First-principles data

* (101) surface of α-cristobalite SiO2 with 4.9 Q³ silanols/nm², band of the O-H stretch of weakly hydrogen-bonded OH bonded to Si (the higher in wavenumber of 2 such; 2 modes per cell) at the reacting site before the step O-HfCl3* + O → O-HfOCl2* + Cl (earlier: HfCl4 binds at O-H and loses Cl as HCl), cell area 1.6 nm²: rev-vdW-DF2 (remark: such values missed their lab check in r2SCAN+rVV10) harmonic wavenumber (intensity-weighted mean) 3644 cm-1
* amorphous InGaZnO4 with 6.9 OH/nm², band of the bend of OH bonded to Al (one mode per cell) at the reacting site after the step O-AlMe(OiPr)* + H2O → O-Al(OH)(OiPr)* + CH4 (earlier: AlMe2(OiPr) monomer binds at O-H and loses Me as CH4), cell area 1.2 nm²: PBEsol (remark: such values missed their lab check in r2SCAN+rVV10; one small patch, and a learned potential made the glass; the product may have lower forms) harmonic wavenumber 629 cm-1
* baddeleyite-type hafnium(IV) oxide, defect pair of a silicon-for-hafnium substitution and a vacant hafnium site (Si_Hf–Va_Hf), charge -3, C1 symmetry, local vibrational mode: the 2nd highest of 3, mainly a stretch of O-Si: HSE06 at r²SCAN's lattice (remark: its lab check passed, but had no case like this) harmonic wavenumber 1028 cm-1
* hydroxylated α-Al2O3(0001) slab bearing 15.3 bridging OH per square nanometer of surface, band of the rock of CH3 bonded to Si (the 2nd highest in wavenumber of 3 such; 2 modes per cell) at the reacting site before the step O-SiMe3* + Al2Me6 → O-Al2Me5* + SiMe4 (earlier: SiMe3(NMe2) binds at O-H and loses NMe2 as HNMe2), cell area 1.4 nm²: rev-vdW-DF2 (remark: such values missed their lab check in r2SCAN+rVV10) harmonic wavenumber (intensity-weighted mean) 744 cm-1